Ru$_2$ZrY (P4/mmm), (111) facet by DFT-PBEsol → γ$_{surf}$ 2.18 J/m2
MoV$_3$O$_6$ (R3), (11-20) facet by r2SCAN+U → γ$_{surf}$ 1.66 J/m2
AgGe$_2$SbTe$_4$ (Pm), (110) facet by DFT-r2SCAN → γ$_{surf}$ 0.27 J/m2
CuCo$_2$Y$_2$ (Immm), (013) facet by DFT-r2SCAN → γ$_{surf}$ 1.31 J/m2
BeCu$_2$GeS$_4$ (I-4), (213) facet by DFT-r2SCAN (remark: may be polar) → γ$_{surf}$ 0.65 J/m2
Cu$_2$GeSeS$_2$ (Cc), (001) facet by DFT-r2SCAN (remark: may be polar) → γ$_{surf}$ 0.41 J/m2
Lu2Rh3Ge (R-3m), (12-32) surface by DFT-r2SCAN → γ$_{surf}$ 1.75 J/m2
AlCoSc (Amm2), (111) facet by DFT-r2SCAN → γ$_{surf}$ 1.79 J/m2
GaPt$_7$ (Fm-3m), (111) facet by DFT-r2SCAN → γ$_{surf}$ 1.58 J/m2
K2LiNbO4 (P21/c), (001) surface by DFT-r2SCAN → γ$_{surf}$ 0.22 J/m2
Al$_5$Co$_2$Ta (I4/mmm), (116) facet, ISPIN = 1 by DFT-r2SCAN → γ$_{surf}$ 2.12 J/m2
ordered V$_2$Ga$_{0.5}$Al$_{0.5}$N (P-6m2), (10-13) facet by DFT-r2SCAN → γ$_{surf}$ 2.10 J/m2
In$_2$MgN$_2$ (R-3m), (10-14) facet by DFT-r2SCAN → γ$_{surf}$ 0.90 J/m2
In$_2$SbTe (P4/mmm), (001) facet by r2SCAN+rVV10 → γ$_{surf}$ 0.43 J/m2
chalcopyrite CdSiAs$_2$, (103) facet by DFT-r2SCAN → γ$_{surf}$ 0.76 J/m2
LaIn4 (Cmmm), (131) surface by DFT-r2SCAN → γ$_{surf}$ 0.67 J/m2
ordered Hg$_{0.5}$Cd$_{0.5}$Te$_{0.5}$Se$_{0.5}$ (I2$_1$2$_1$2$_1$), (012) facet by r2SCAN+rVV10 → γ$_{surf}$ 0.34 J/m2
spinel Cr$_2$CdO$_4$ (Fd-3m), (211) facet by r2SCAN+U (remark: may be polar) → γ$_{surf}$ 1.92 J/m2
rock-salt ZrC (Fm-3m), (100) facet by DFT-PBEsol → γ$_{surf}$ 1.82 J/m2 [measured: ZrC (Fm-3m): mean surface energy = 0.9 J/m²]
LaPdGa (Pnma), (210) surface by DFT-r2SCAN → γ$_{surf}$ 1.01 J/m2
Cd$_3$Mg$_{12}$PbTe$_{16}$ (I-43m), (100) facet by DFT-r2SCAN → γ$_{surf}$ 0.57 J/m2
ordered ZnSnSb$_{1.5}$As$_{0.5}$ (C2), (31-1) facet by r2SCAN+rVV10 → γ$_{surf}$ 0.63 J/m2
Nb2Co12P7 (P-6), (10-10) surface by DFT-r2SCAN → γ$_{surf}$ 2.09 J/m2
RuMgGe (Pnma), (101) facet by r2SCAN+rVV10 → γ$_{surf}$ 1.44 J/m2